At the HSE06 + spin-orbit coupling level, Ca2AgScTe4 (P2/m) shows a ratio of electrical conductivity to relaxation time along the highest-conductivity axis at 600 K without doping of 0.0060 ×10¹⁸ per Ω m s, a ratio of electrical conductivity to relaxation time along the highest-conductivity axis at 900 K without doping of 0.13 ×10¹⁸ per Ω m s, a second-largest eigenvalue of the σ/τ tensor at zero doping and 600 K of 0.0030 ×10¹⁸ per Ω m s, a second-largest eigenvalue of the σ/τ tensor at zero doping and 900 K of 0.065 ×10¹⁸ per Ω m s, an undoped electrical conductivity over relaxation time along the third principal axis at 600 K of 0.00063 ×10¹⁸ per Ω m s and an undoped electrical conductivity over relaxation time along the third principal axis at 900 K of 0.013 ×10¹⁸ per Ω m s. At the HSE06 + spin-orbit coupling level, CaZn2Sb2 (P-3m1) shows a ratio of a-axis electrical conductivity to relaxation time at 300 K without doping of 0.0089 ×10¹⁸ per Ω m s, a ratio of a-axis electrical conductivity to relaxation time at 600 K without doping of 0.42 ×10¹⁸ per Ω m s, a ratio of a-axis electrical conductivity to relaxation time at 900 K without doping of 2.0 ×10¹⁸ per Ω m s, an intrinsic c-axis conductivity per unit relaxation time (σc/τ) at T = 300 K of 0.0027 ×10¹⁸ per Ω m s, an intrinsic c-axis conductivity per unit relaxation time (σc/τ) at T = 600 K of 0.16 ×10¹⁸ per Ω m s and an intrinsic c-axis conductivity per unit relaxation time (σc/τ) at T = 900 K of 0.87 ×10¹⁸ per Ω m s. According to HSE06 + spin-orbit coupling, beta-zirconium nitride iodide has a ratio of a-axis electrical conductivity to relaxation time at 600 K without doping of 0.00036 ×10¹⁸ per Ω m s, a ratio of a-axis electrical conductivity to relaxation time at 900 K without doping of 0.019 ×10¹⁸ per Ω m s, an intrinsic c-axis conductivity per unit relaxation time (σc/τ) at T = 600 K of 3e-05 ×10¹⁸ per Ω m s and an intrinsic c-axis conductivity per unit relaxation time (σc/τ) at T = 900 K of 0.0013 ×10¹⁸ per Ω m s. According to r2SCAN + spin-orbit coupling, delafossite copper indium oxide (R-3m) (remark: The undoped crystal's own electrons and holes change the coefficient by 10 μV/K or more up to 10¹⁹ per cm³ at 600 K and up to 10²⁰ at 900 K, and the second set's often at heavier doping and lower temperature too. Those values, of which some even have their sign reversed, hang on the gap, and on giving electrons and holes the same relaxation time. r2SCAN usually makes a gap too narrow. HSE06 gives these bands a gap of 1.68 eV) has a ratio of a-axis electrical conductivity to relaxation time at 600 K without doping of 0.028 ×10¹⁸ per Ω m s, a ratio of a-axis electrical conductivity to relaxation time at 900 K without doping of 0.40 ×10¹⁸ per Ω m s, an intrinsic c-axis conductivity per unit relaxation time (σc/τ) at T = 600 K of 0.019 ×10¹⁸ per Ω m s and an intrinsic c-axis conductivity per unit relaxation time (σc/τ) at T = 900 K of 0.27 ×10¹⁸ per Ω m s.